Computed values

Formula; Theory; Shortest bond from adsorbate C to surface Al [Å]; Shortest bond from adsorbate N to surface Al [Å]; Longest C-N bond length within the adsorbate [Å]; C-C bond length within the adsorbate [Å]
CH3N(CH2)CH2CH2N(CH3)CH3(ads) on Ni2Al3(10-11) with Al termination; rev-vdW-DF2; 2.08; 2.12; 1.53; 1.54